Computed values

Crystal; Symmetry; System; Method; Result
HgScAu; P-62m; -; LDA (VWN); electronic density of states near the Fermi level (within about 0.2 eV) 0.722 states/eV per atom
Co₃Mo₂Al; P4/mmm; constrained to the Ti₃Mo₂Al lattice; HSE06; "electronic density of states near the Fermi level (within about 0.2 eV) 0.364 states/eV per atom; near-EF spin polarization 26.14 %; max. atomic spin moment ms 2.048 μ_B"
MoIr₃Pt₂; C2/m; -; HSE06; electronic density of states near the Fermi level (within about 0.2 eV) 0.638 states/eV per atom
D019 MoCo₃; -; -; TM; "electronic density of states near the Fermi level (within about 0.2 eV) 0.656 states/eV per atom; near-EF spin polarization -10.68 %; max. atomic spin moment ms 0.425 μ_B"
La₂Rh₄FeAs₃; P-4m2; -; HSE03; "electronic density of states near the Fermi level (within about 0.2 eV) 0.379 states/eV per atom; near-EF spin polarization -37.65 %; max. atomic spin moment ms 3.349 μ_B"
plutonium diselenide; P4/nmm; -; HSE06; "electronic density of states near the Fermi level (within about 0.2 eV) 0.161 states/eV per atom; near-EF spin polarization 22.30 %; max. atomic spin moment ms 4.782 μ_B"
ScCo₂Ga₂; I4/mmm; -; optB86b-vdW; electronic density of states near the Fermi level (within about 0.2 eV) 0.660 states/eV per atom
HfSi; Fm-3m; -; MS-PBEl; "electronic density of states near the Fermi level (within about 0.2 eV) 0.274 states/eV per atom; mean magnitude of the group velocity on the Fermi surface 4.469 10⁵ m/s; energy difference ΔE with respect to the Pnma phase 295.1 meV atom⁻¹"